Calculated properties

Q: What does r2SCAN+rVV10 give for In1 Se3 in P1?
A: The in-plane me* is 0.30 m₀, the density-of-states mass of conduction electrons is 0.56 m₀, the electron effective density of states (Nc) at 300 K is 1e+19 cm^-3, the energy offset of the second conduction band from the first is 0.65 eV, the mh* is 1.5 m₀ and the in-plane hole effective mass m*h,∥ is 1.1 m₀.